Simulation summary

- initially clean asymmetric-dimer Si(100)-p(2×2) with HCl added to a coverage of 3.4 × 10¹⁴ cm⁻², recoil ejection of SiCl from the surface, outward momentum normal to the surface imparted to the entire SiCl moiety, attached via 3 Si–Si bonds with its Si lying 1.95 Å beneath the topmost atom, 1.18 nm² simulation cell, 0 K: r2SCAN meta-GGA mean length of its Si-Si bonds to the surface (before the kick) 2.37 Å, Si-Cl bond length within the group (before the kick) 2.07 Å, total Bader charge of the group (before the kick) -0.12 e